First-principles data

At the r2SCAN meta-GGA level, UWC2 (Pnma) shows a density ρ of 14.58 g/cm3, an energy above the convex hull of competing phases of -161 meV per atom, an atomization energy per atom of 7.54 eV per atom and a DOS at E_F of 0.56 per eV per atom.
According to r²SCAN+rVV10, LaCuAcO4 (I4mm) has a density ρ of 8.44 g/cm3, an energy above the convex hull of competing phases of 12 meV per atom and an atomization energy per atom of 6.27 eV per atom.
At the r²SCAN+rVV10 level, CsBr2F (Cm) shows a density ρ of 3.72 g/cm3 and an atomization energy per atom of 2.64 eV per atom.
At the r²SCAN+rVV10 level, TbBi2O4I (P4/mmm) shows a density ρ of 8.71 g/cm3 and an energy above the convex hull of competing phases of -73 meV per atom.
At the r2SCAN meta-GGA level, vanadium phosphorus triselenide (Cmc21) shows a density ρ of 4.48 g/cm3, an energy above the convex hull of competing phases of -54 meV per atom and an atomization energy per atom of 3.74 eV per atom.
At the r2SCAN meta-GGA level, lithium iron arsenide (P4/nmm) shows a density ρ of 4.84 g/cm3, an atomization energy per atom of 3.53 eV per atom and a DOS at E_F of 0.08 per eV per atom.
In the lab, Sr2MnWO6 (cubic, (NH4)3FeF6 type, Fm-3m) shows a density of 6.59 g/cm³ (calculated from lattice constant). At the r²SCAN+U level, Sr2MnWO6 (I4/m) shows a density ρ of 6.55 g/cm3 and an energy above the convex hull of competing phases of -38 meV per atom.
According to r²SCAN+rVV10, Tl2SiCl6 (P-3m1) has a density ρ of 4.86 g/cm3, an energy above the convex hull of competing phases of 66 meV per atom and an atomization energy per atom of 3.24 eV per atom.
At the r²SCAN+rVV10 level, K2ThCl6 (P-3) shows a density ρ of 3.32 g/cm3, an energy above the convex hull of competing phases of -1 meV per atom and an atomization energy per atom of 4.25 eV per atom.
According to r²SCAN+rVV10, ordered WSe1.5S0.5 (R3m) has a density ρ of 8.77 g/cm3, an energy above the convex hull of competing phases of 3 meV per atom and an atomization energy per atom of 5.35 eV per atom.
At the r²SCAN+rVV10 level, BaRu4P4 (Cmmm) shows a density ρ of 5.71 g/cm3, an atomization energy per atom of 5.55 eV per atom and a DOS at E_F of 0.51 per eV per atom.
At the r2SCAN meta-GGA level, WO2Cl (Imm2) shows a density ρ of 5.74 g/cm3, an energy above the convex hull of competing phases of 91 meV per atom and an atomization energy per atom of 5.56 eV per atom.